DFT results

YRuAl (space group Pnma, No. 62) by r²SCAN -> shortest Ru–Al distance 2.58 Å, shortest Y–Ru distance 2.90 Å